Simulation summary

Compound  Space group  Case  Theory  Remark  Result
free-standing wz-AlN(11-20) (bulk space group P6_3mc, thickness of 10 cation layers)  -  ε_∥ = -2% (biaxial), no surface passivation  one-shot HSE06 on r2SCAN+rVV10 orbitals and geometries  not checked against measurements; the k-mesh can miss a band edge  χ (bulk CBM, two-surface average) 0.89 eV
monoclinic ZrO2  P21/c, monoclinic  Cl_O defect, charge -1, on the O site with 3 Zr at 2.05 to 2.16 Å, atom: Zr with 6 O at 2.14 to 2.25 Å and 1 Cl at 2.44 Å, 2.4 Å from the defect  HSE06 ΔSCF on r2SCAN geometries  such values missed their lab check, which had only other elements; less sure, as charge may have moved towards the hole  Zr 3d core-level shift relative to the perfect crystal -3.01 eV
SiClN(CH3)2* → N(CH3)2* + SiCl* on Si-terminated RhSi(011) (MnP type, lattice parameters b < a < c)  -  -  r2SCAN+rVV10//rev-vdW-DF2  the same calculation in rev-vdW-DF2 missed its lab check; the top lies below the separated reactants or products  activation energy from the adsorbed reactant 0.64 eV
Pt_Mo + H adatom pair in a suspended 2H-MoS2 monolayer  -  -  HSE06  -  most stable charge state for E_F at midgap 0.00 e; most positive stable charge state 1 e; most negative thermodynamically stable charge -1 e